Computed values

| compound | system | functional | remark | result |
|---|---|---|---|---|
| amorphous In-Ga-Zn-O (In:Ga:Zn = 10:1:1) | In atom (bonded to 6 O; 2.81 Å from the defect) at interstitial H (charge +1; as a hydroxyl; nearest metals In at 2.8 Å, Zn at 2.8 Å, In at 2.9 Å, Ga at 3.4 Å and In at 3.7 Å) | DFT (r2SCAN) | such values missed their lab check, which had only other elements; a learned potential made the glass; includes a lasting rearrangement of the glass | quadrupole coupling C_Q of ¹¹⁵In -237 MHz; field-gradient asymmetry η 0.73 |
| amorphous In-Ga-Zn oxide (In:Ga:Zn = 3:1:1) | In atom (bonded to 4 O and 1 H; to 6 O without the defect; 2.04 Å from the defect) at an O vacancy holding one H (charge +1; as H on metal; the missing O was bonded to 4 In; nearest metals In at 2.1 Å, In at 2.3 Å, In at 2.3 Å, In at 2.5 Å and In at 3.1 Å) | HSE06 on r2SCAN geometries | such values missed their lab check, which had only other elements; a learned potential made the glass | quadrupole coupling C_Q of ¹¹⁵In -167 MHz |
| a-In-Ga-O (cation ratio In:Ga = 2:1) | In atom (bonded to 5 O; 3.72 Å from the defect) at an O vacancy (charge +2; the missing O was bonded to 1 In and 2 Ga; nearest metals Ga at 2.1 Å, Ga at 2.2 Å, In at 2.3 Å, Ga at 3.2 Å and In at 3.5 Å) | HSE06 on r2SCAN geometries | such values missed their lab check, which had only other elements; a learned potential made the glass | quadrupole coupling C_Q of ¹¹⁵In -233 MHz |
| amorphous In-Zn oxide (In:Zn = 5:1) | In atom (bonded to 6 O and 1 H; to 6 O without the defect; 2.14 Å from the defect) at interstitial H (charge -1; as H on metal; nearest metals In at 1.8 Å, In at 1.9 Å, In at 2.1 Å, Zn at 3.1 Å and In at 3.4 Å) | LAK on r2SCAN geometries | such values missed their lab check, which had only other elements; a learned potential made the glass; the structure isn't a minimum in HSE06; usually not the lowest form at this charge | quadrupole coupling C_Q of ¹¹⁵In 168 MHz |
| a-In-Zn-O (cation ratio In:Zn = 2:1) | In atom (bonded to 5 O; 3.50 Å from the defect) at an O vacancy holding two H (charge 0; as two H on metals; the missing O was bonded to 4 In; nearest metals In at 2.1 Å, In at 2.3 Å, In at 2.4 Å, In at 2.8 Å and Zn at 3.7 Å) | DFT (r2SCAN) | such values missed their lab check, which had only other elements; a learned potential made the glass | quadrupole coupling C_Q of ¹¹⁵In 141 MHz; field-gradient asymmetry η 0.80 |